Bi₂Rh₂Y(010) surface (#59), slab thickness = 4.7 Å | DFT (PBEsol) (remark: doubtful) | electronic DOS in a window of about ±0.2 eV centered on the Fermi energy: 0.626 states/eV per atom
AlCoCuTa(110) surface (#99), slab thickness = 4.0 Å | DFT (r2SCAN) | surface energy σ: 2.0 J/m²
CrB-type SiY (#63), substitutional tin impurity at the silicon site, 1 out of 16 | HISS | electronic DOS in a window of about ±0.4 eV centered on the Fermi energy: 0.397 states/eV per atom
HgTl, (110) slab, ca. 11 Å thick, outermost mercury exchanged for lithium | hybrid DFT (HSE06) (remark: doubtful) | electronic DOS in a window of about ±0.2 eV centered on the Fermi energy: 0.344 states/eV per atom
CdO₆Sn₅ (#6), nanosheet, number of layers: 1 | r2SCAN+D3(BJ) | ΔHf: -1.2 eV/atom
CoPTi(010) surface (#62), slab thickness = 7.0 Å | r2SCAN+rVV10 | work function Φ: 4.5 eV
Hf₂La₂O₅Se₂ (#139) | DFT (PBEsol) | me*: 0.58 mₑ
GeHf₂ (#140), substitutional niobium impurity at the hafnium site, 1 out of 16 | DFT (PBEsol) | electronic DOS in a window of about ±0.4 eV centered on the Fermi energy: 0.428 states/eV per atom
Cu₂LaY (#225), substitutional gold impurity at the copper site, 1 out of 16 | AM05 | electronic DOS in a window of about ±0.4 eV centered on the Fermi energy: 0.905 states/eV per atom
CuLi₂O₄Rh (#10), neutral vacant rhodium site, 32 atoms per supercell | r2SCAN+D3(BJ) | total spin moment ms of the cell: 5 μ_B | largest local spin magnetic moment μ_spin: 0.790 μ_B
MgRh₂W(110) surface (#123), slab thickness = 6.1 Å | HISS (remark: doubtful: it includes the strain energy of another functional's geometry) | surface energy σ: 2.2 J/m²
Al6P5Sb (C2), neutral P-on-Al antisite (site 2 of 3), 36-atom cell, from the pure elements | r2SCAN+D3(BJ)-ATM | E_f: 3.0 eV
CN₂Nd₂O₂ (#164) | mTASK | largest local spin magnetic moment μ_spin: 2.876 μ_B
ordered Hg₀.₅Zn₀.₅S (#26) | DFT (r2SCAN) | me*: 0.12 mₑ
Li₂N₂Ti(112̄0) surface (#164), slab thickness = 6.1 Å | DFT (r2SCAN) | surface energy σ: 1.5 J/m²
ZrAu2Ga (Fm-3m) | PBEsol+SOC | softest optical mode frequency at q = 0 (negative if unstable): 84.97 cm^-1